Simulation summary

KRu2S6 [#227]; PW91; density of states within about 0.4 eV of the Fermi energy: 1.037 states/eV per atom
Ti2IrNiSi2 [#11]; r2SCAN; density of states within about 0.4 eV of the Fermi energy: 0.613 states/eV per atom
La3FeAl2O9 [#123], P = 8 GPa; r2SCAN; density of states within about 0.4 eV of the Fermi energy: 0.121 states/eV per atom; spin polarization near the Fermi level: -40.21 %
ordered VTa0.5Nb0.5O4 [#6], in the ferromagnetic phase; r2SCAN+rVV10; density of states within about 0.4 eV of the Fermi energy: 0.368 states/eV per atom; spin polarization near the Fermi level: 70.16 %; largest single-site spin moment (m_max): 1.667 μ_B